{"formula": "free-standing (111) slab of polar orthorhombic (Pca21) ZrO2 with 3 cation layers", "case": "bulk P along [001], H2O surface density of 4 per 46 Å² on each of the two faces", "xc": "r2SCAN+rVV10", "remark": "not checked against measurements; includes the effect of the field from its faces' net charge", "excess normal force per unit width per face along the 7.17 Å cell edge (positive in tension) [N/m]": -0.23, "excess stress per surface transverse to the 7.17 Å cell edge (positive values tensile) [N/m]": 0.06, "magnitude of the shear component of the excess stress per face along the 7.17 Å axis [N/m]": 0.39}